[BEEF-vdW] Pt1 Se6 Ta2, two-dimensional (2D) nanosheet: work function = 5.24 eV